Calculated properties

IrOs₂ (Cmcm, no. 63) was studied in r2SCAN meta-GGA, where its adsorption energy of H by r2SCAN equals -0.57 eV, its adsorption energy of S by r2SCAN equals -2.19 eV and its adsorption energy of H less that of S by r2SCAN equals 1.62 eV.

Within r2SCAN meta-GGA, the (10-10) surface of Mn6Si2B (P-62m) is found to have an adsorption energy of H by r2SCAN of -0.84 eV, an adsorption energy of N by r2SCAN of -0.95 eV and an adsorption energy of H less that of N by r2SCAN of 0.11 eV.